First-principles data

Crystal & System & Method & Remark & Zn 2p3/2 binding energy (referenced to the vacuum level of the adsorbate-free surface, calibrated to one measured line) [eV] \\
\hline
bare amorphous InGaZnO4 & surface Zn atom (bonded to 3 O, and to N of the adsorbate; 1.7 Å below the adsorbate-free surface's top heavy atom) beside intact adsorbed N2O, coverage 0.86 per nm² & PBEsol ΔSCF on r2SCAN+rVV10 geometries & its lab check passed, but had no case like this; one small patch, and a learned potential made the glass; its calibration, in a metal, may not carry over & 1027.69 \\